According to HSE06 on r²SCAN+rVV10 geometries, a parallel bilayer of boron phosphide in Ab Bc stacking (sites lettered from the bottom, anions in capitals) (remark: not checked against measurements) has a computed band-gap energy of 1.2 eV.
At the PBEsol level, Hf0.5Zr0.5O2 with the monoclinic P21/c structure and dual cation substitution by Ca (3.12%) and W (3.12%) (stress-free, one quasi-random Hf15Zr15CaWO64 cell) (remark: not checked against measurements) shows a computed band-gap energy (counting any defect levels) of 2.4 eV.